compound	system	functional	atoms-in-molecules (AIM) charge of the reacting W atom at the transition state [e]	atoms-in-molecules (AIM) charge of the reacting Si atom at the transition state [e]	atoms-in-molecules (AIM) charge of the reacting Cl atom at the transition state [e]
bare W(110) slab	reaction Si(nPr)Cl3 → SiC3H7Cl* + Cl* + Cl* (in which further bonds part too; Si(nPr)Cl3 = trichloro(propyl)silane), 1.13 nm² periodic slab model	r2SCAN+rVV10	0.09	2.80	-0.79